Simulation summary

Within r2SCAN, Mn3Co4Ge (manganese cobalt germanide) (I4/mmm) is found to have a density of 8.56 g/cm^3, a ΔE vs. competing phases of 36 meV/atom, an energy of cohesion of 4.24 eV per atom and a DOS at EF of 0.62 per eV per atom.
Experimentally, Ba2S3 (I41md) has a density of 4.13 g/cm³ (single crystal, X-ray density, X-ray diffraction). Ba2S3 (barium sulfide) (I41md) was studied in r2SCAN+U+rVV10, where its density equals 4.33 g/cm^3 and its ΔE vs. competing phases equals 39 meV/atom.
Within optB88-vdW, Th2SI2 (R-3m) is found to have a density of 7.71 g/cm^3, a ΔE vs. competing phases of -10 meV/atom and a DOS at EF of 0.53 per eV per atom.
Ti4Co3 intermetallic (R-3) was studied in r2SCAN, where its density equals 6.33 g/cm^3, its ΔE vs. competing phases equals 70 meV/atom, its energy of cohesion equals 4.98 eV per atom and its DOS at EF equals 0.72 per eV per atom.
As measured, HgTe (F-43m) has a density of 8.2 g/cm³ (zincblende). cubic mercury(II) telluride was studied in HSE06+D3, where its density equals 8.14 g/cm^3 and its ΔE vs. competing phases equals -195 meV/atom.
TaVO5 (tantalum vanadium oxide) (Pnma) was studied in r2SCAN, where its density equals 4.50 g/cm^3, its ΔE vs. competing phases equals -39 meV/atom and its energy of cohesion equals 6.67 eV per atom.
Li4Ni3Fe(PO4)4 (Pm) was studied in r2SCAN+U, where its density equals 3.81 g/cm^3 and its ΔE vs. competing phases equals 2 meV/atom.
Within r2SCAN+U, Sr2FeUO6 (P21/c) is found to have a density of 6.81 g/cm^3 and a ΔE vs. competing phases of -2 meV/atom.